crystal & space group & system & functional & remark & result \\
\hline
(101) face of α-cristobalite SiO2 carrying 4.9 NH2 per nm² & - & etch step (*O)2Si(OH)2 + H2O(g) + H2O(g) → (*O)Si(OH)3 + *OH + H2O(g) (H2O breaking the Si-O back bond, with a second H2O as the proton's relay; once the site has reacted with 1 H2O), 1.63 nm² surface cell & transition-state theory on HSE06-D3(BJ)//r2SCAN+rVV10 with a ωB97M-V cluster correction & r2SCAN+rVV10 missed its lab check on barriers; a higher saddle may lie on the way; a lower path may exist; the products lie above the transition state; the surface is metastable, as it has a lower form & log base 10 of the per-second reaction rate constant of the adsorbed species at 25 °C -7.3; log base 10 of the per-second reaction rate constant of the adsorbed species at 250 °C 0.2; log base 10 of the per-second reaction rate constant of the adsorbed species at 600 °C 4.1 \\
amorphous multicomponent oxide with In, Ga and Zn cations in a mole ratio of 1:3:6 & - & O atom (neighbours Zn at 1.97 Å (which has 4 O), Zn at 2.04 Å (4 O), In at 2.09 Å (5 O), In at 2.33 Å (6 O); 2.45 Å from the defect) at an O vacancy (charge 0; the missing O was bonded to 1 Ga and 3 Zn; nearest metals Ga at 1.4 Å, Zn at 1.7 Å, Zn at 1.8 Å, Zn at 2.5 Å and Zn at 3.5 Å) & r2SCAN ΔSCF & not checked against measurements; a learned potential made the glass & O 1s chemical shift in binding energy, referenced to the average of all O sites in the defect-free film -0.02 eV \\
cristobalite-like GeSe2 & I-42d & Mo on Ge's site & DD-RSH-CAM & a charge may not be stable & lowest stable net charge -3 e \\
unpassivated (110) face of rutile-structured SnO2 & - & ordered monolayer of the sulfonic acid C12H26O3S (R-SO3H → RSO3* + H*, R = dodecyl, H* on a surface anion), packing density 4.66 molecules/nm², 2 per supercell & rev-vdW-DF2 & this kind of calculation missed its lab check; sensitive to the slab's thickness; such changes were mostly too negative; not every molecule is bonded to the surface & work function change upon coating (vacuum level shift, no band bending) -1.26 eV \\
Cl/Si(111) & - & reaction BH3(g) + Cl* → BH2* + HCl(g) (exchange with a surface group; the two bonds swap partners) at a surface Si atom, 1.15 nm² surface cell & r2SCAN+rVV10 & not checked against measurements & reaction energy from separated reactants to separated products 0.68 eV \\
monoclinic P21/c Hf0.5Zr0.5O2 co-doped with Sc (9.38%) and P (9.38%) on the cation sublattice & - & fully relaxed Hf13Zr13Sc3P3O64 supercell, one special quasi-random structure & DFT (PBEsol) & - & mean static k value at fixed strain 18.8; lowest principal static dielectric constant at constant strain 15.8; intermediate principal static κ at fixed strain 17.5; highest principal static k value at fixed strain 23.1 \\
Cl-covered Au(100) at a coverage of 11.9 Cl atoms/nm², starting from the clean surface & - & removal of one surface atom as AuCl2(g), 1.34 nm² surface cell & RPBE//r2SCAN+rVV10 & not checked against measurements; a rebuilt layer, which a real surface needn't reach; an upper bound & removal energy of the most easily removed site found, with surface species providing any ligands -0.51 eV \\
α-quartz GeO2 & P3_121 & (Y_Ge–H_i) defect complex, charge 0, atom: Y with 4 O at 2.07 to 2.30 Å, part of the defect & PBEsol ΔSCF on r2SCAN geometries & such values missed their lab check, which had only other elements & ΔEB(Y 3d) relative to Y_Ge (q = -1) 1.20 eV \\
Ir(111) with one fcc-bound O atom per four top-layer Ir atoms (2×2 periodicity) & - & Br atom (bonded to Si, and to Ir of the surface; one of 3 alike) of intact adsorbed SiBr4, θ = 0.98 nm⁻² & PBEsol ΔSCF on r2SCAN+rVV10 geometries & not checked against measurements; at best metastable, as a reacted form is lower & Br 3d5/2 BE shift (after adding the work function of the surface without adsorbates, reference: Br attached to Si in SiBr4 vapor) -2.05 eV \\
diamond(111), with one H on each top C atom, after replacing 4.6 H per nm² by F & - & removal of one surface atom as CF2(g), 0.88 nm² cell & HSE06//r2SCAN+rVV10 & not checked against measurements; an upper bound & removal energy of the most easily removed site found, with surface species providing any ligands 9.61 eV \\
Ti(CH3CH(CH3)O)4 adsorbed on Si-terminated C54-TiSi2(111) precovered with 8.8 Si per nm² & - & surface cell area 1.82 nm² & rev-vdW-DF2 & this method missed its lab check on clean surfaces; the search may have missed a lower arrangement of the layer; the clean surface was searched harder than the layer; it binds differently on the clean surface & coverage-induced change in adsorption energy from the clean surface (positive if weaker) 0.16 eV \\
P substituting for Mo at the coincidence interface of tetragonal MoSi2(110) with β-Si3N4(0001) & - & one solute atom per 0.53 nm², matched at 3:1 surface cells, rotated by 29.9°, Si3N4 strained by 3.1% and 2.8% & r2SCAN meta-GGA & not checked against measurements; an idealized interface, with no sites tried inside the Si3N4; the fracture surfaces are metastable & E_seg^FS, substitutional solute from bulk MoSi2 to the MoSi2 fracture surface (negative = bound) -4.61 eV \\
alpha-Al2O3 & R-3c & La on Al's site next to Zr on Al's site, charge -1, spin 1, about C1 symmetry, nucleus: Al with 6 O at 1.83 to 2.03 Å, 3.53 Å from the atom with the most spin & HSE06 hybrid DFT & the isotropic part lacks core polarization & principal ²⁷Al hyperfine coupling of smallest magnitude 10.1 MHz; ²⁷Al principal hyperfine constant Aii (middle in magnitude) 10.3 MHz; largest-magnitude principal component of A(²⁷Al) 12.1 MHz \\
amorphous In-Ga-Zn oxide (In:Ga:Zn = 2:1:3) & - & O atom (bonded to 4 Zn; 3.24 Å from the defect) at an O vacancy (charge 0; the missing O was bonded to 2 In and 1 Zn; nearest metals In at 1.7 Å, In at 2.2 Å, Zn at 2.4 Å, In at 3.0 Å and In at 3.1 Å) & r2SCAN meta-GGA & such values missed their lab check; a learned potential made the glass & ¹⁷O quadrupole coupling constant (C_Q) 2.91 MHz; EFG tensor asymmetry 0.55 \\
amorphous GaZnO_x (Ga/Zn = 5/1) & - & Ga atom (bonded to 4 O; to 5 O without the defect; 2.53 Å from the defect) at an O vacancy holding two H (charge +2; as one H on metal and a hydroxyl; the missing O was bonded to 3 Ga; nearest metals Ga at 1.6 Å, Ga at 2.6 Å, Ga at 3.0 Å, Ga at 3.3 Å and Ga at 3.3 Å) & r2SCAN meta-GGA & not checked against measurements; a learned potential made the glass; without the cell's charged background, about 0.2 eV higher per unit of positive charge; with the core hole its sign may differ & initial-state gallium 1s core-electron binding energy minus its mean value in the film without defects 0.22 eV; Ga 1s BE shift (initial state only, same atom, defective minus pristine) 0.22 eV \\
atomic Zr adsorbed on Al-terminated D023-ZrAl3(110) & - & - & rev-vdW-DF2 & - & shortest Zr–Al bond length between adsorbate and surface 2.67 Å; nearest-neighbor distance from adsorbate Zr to surface Zr 3.84 Å \\
w-AlN(0001) capacitor (Nb(111) electrodes, shorted, V = 0) & - & 8 cation monolayers, single-domain state, abrupt contacts to body-centred cubic Nb strained onto the film & r2SCAN+rVV10 & not checked against measurements; an electrode reconstructed & polarisation along the film normal at mid-thickness as a proportion of its bulk value 100 % \\
amorphous-phase InGaZnO4 & - & O atom (bonded to 2 In, 1 Ga and 1 Zn; 2.87 Å from the defect) at an O vacancy with one H 2.4 Å away (charge -1; as H on metal; the missing O was bonded to 3 In and 1 Ga; the metals nearest to the vacant site are Ga at 1.4 Å, In at 1.9 Å, In at 2.1 Å, In at 2.5 Å and Ga at 3.4 Å) & r2SCAN meta-GGA & not checked against measurements; a learned potential made the glass; it may ionize in a larger cell; metals trap two of the electrons, and in HSE06 such forms are almost never as stable as charge +1; without the cell's charged background, about 0.2 eV higher per unit of positive charge; with the core hole its sign may differ & initial-state oxygen 1s core-electron binding energy minus its mean value in the film without defects 0.69 eV; O 1s BE shift (initial state only, same atom, defective minus pristine) 0.01 eV \\
saddle point for O migration into the Co/Si-terminated (110) surface of CoSi2 & - & O at 1.2 at./nm², between its strongest binding sites on the surface and within 2.15 Å below it & rev-vdW-DF2 & - & O z-coordinate relative to the top atoms of the clean slab (positive towards vacuum) -1.24 Å; distance between O and the closest Si atom 1.71 Å; distance between O and the closest Co atom 1.86 Å; net charge on oxygen (Bader partitioning) -1.57 e \\
Ge & - & (N_Ge–O_i) defect complex, at the measured lattice, charge 0, C1 symmetry, local vibrational mode: the 2nd highest of 4 & HSE06 hybrid DFT & the cell may be too small & vibrational wavenumber in the harmonic approximation using a cell with 64 sites and a single k point 647 cm-1 \\
atomic I adsorbed on Si-terminated NiSi2(111) precovered with 15.6 Si per nm² & - & 1.15 nm² cell & rev-vdW-DF2 & - & shortest I–Si bond length between adsorbate and surface 2.53 Å \\
TaC & Fm-3m & Cd_i & RPBE on r2SCAN geometries & not checked against measurements; it pushes an atom of C off its site & solution energy of Cd relative to bulk Cd 11.80 eV \\
monoclinic Ga2O3 & - & (C_O–Fe_Ga) defect complex, charge +1, spin 2, on the Ga site with 6 O at a mean 2.00 Å and the O site with 3 Ga at a mean 1.87 Å, about Cs symmetry, nucleus: Ga with 4 O at 1.83 to 1.86 Å, 3.35 Å from the atom with the most spin, mean of 2 alike & PBEsol on HSE06 geometries & may be spin-contaminated & e²qQ/h for ⁶⁹Ga 16.7 MHz; site spin magnetisation (Voronoi-cell integration) 0.009 electrons \\
amorphous InGaO_x (In/Ga = 1/2) & - & In atom (bonded to 5 O; 3.13 Å from the defect) at an O vacancy (charge +2; the missing O was bonded to 3 Ga; nearest metals Ga at 1.8 Å, Ga at 2.1 Å, Ga at 2.8 Å, In at 3.1 Å and Ga at 3.5 Å) & r2SCAN meta-GGA & such values missed their lab check, which had only other elements; a learned potential made the glass & indium-115 quadrupolar coupling C_Q 341 MHz; EFG tensor asymmetry 0.77 \\